Calculated properties

crystal, symmetry, method, remark, formation energy [eV/atom]
Al5AsSe4, Immm, DFT-PBEsol, -, -0.46
Mn₂Ag₅Ga, "Pbam, no. 55", MS0, not the ground state; doubtful: it includes the strain energy of another functional's geometry, 0.01
ZrFePt4, F-43m, DFT-r2SCAN, -, -0.47
ZnPtO₃, "Cmmm, no. 65", DFT-PBEsol, -, -0.89
Sr₂Co₄CuSb₃, "P4̄m2, no. 115", DFT-PBEsol, -, -0.24
TaSnSe2, P63/mmc, SevenNet-l3i5 (machine-learned potential), -, -0.63
La₃ScAl₅Ga₆, "F222, no. 22", MACE-MPA-0 (machine-learned potential), -, -0.53
PtAuNiGa, P4/nmm, MACE-MPA-0 (machine-learned potential), -, -0.25
Mg₄Rh₂IrAu, "R3̄m, no. 166", mBEEF, doubtful: it includes the strain energy of another functional's geometry, -0.57
CoPdSi₂, "Pmc2₁, no. 26", LAK, -, -0.25
Co₂Ag₃, "R3̄m, no. 166", DFT-r2SCAN, -, 0.35
PbCd₂ZnSe₄, "Cm, no. 8", DFT-PBEsol, -, -0.48
RbV₂S₂O, "P4/mmm, no. 123", DFT-HSE06, -, -1.86
SrAu2GaAl, I-4m2, RPA@r2SCAN, -, -0.58
FeCo₂Rh, "Pnma, no. 62", PET-OMat-S (machine-learned potential), -, 0.04
BaNa₂GeSSe₃, "Cmc2₁, no. 36", PET-OMAD-S (machine-learned potential), -, -1.12
HgInPS, R3m, PBEsol+D3(BJ), doubtful: it includes the strain energy of another functional's geometry, -0.24
Sc3Te2Se2, C2/m, r2SCAN+rVV10, -, -1.72
Nb₂Co₄Al₃, "P3̄m1, no. 164", DFT-HSE06, doubtful, -0.46
InAl3N4, R3m, PET-OMAD-S (machine-learned potential), -, -1.03
CdHgSe2, I-42d, DFT-r2SCAN, -, -0.52
LiVC₂O₆, "R3̄, no. 148", WC, doubtful: it includes the strain energy of another functional's geometry, -1.77
CdGa₂SnAs₄, "I4̄2m, no. 121", DFT-PBEsol, -, -0.18
Ta₈Nb₂CrMo, "I4/mmm, no. 139", SevenNet-0 (machine-learned potential), -, -0.05